{"compound": "ZnAl2O4 spinel", "space_group": "Fd-3m", "method": "LDA", "lattice parameter a [Å]": 8.025, "D_calc [g/cm³]": 4.712, "mean distance to the closest neighbouring atom [Å]": 1.906, "experiment": "a = 8.085 Å (gahnite, spinel, 299 K, X-ray diffraction), density = 4.6083 g/cm³ (gahnite, X-ray density)"}
{"compound": "NbMnSi", "space_group": "P-62m", "system": "ε_biax = +3% in the (0001) plane, all other strains zero", "method": "GGA-PBEsol", "calculated bandgap energy [eV]": 0.0}
{"compound": "antiferrodistortive EuTiO3", "method": "r²SCAN", "maximum spin magnetic moment on a single atom [Bohr magnetons]": 6.407}
{"compound": "BaHg2Si2Se7", "space_group": "Pc", "system": "+3% biaxial strain in the (001) plane", "method": "HSE06@PBE", "calculated bandgap energy [eV]": 1.9}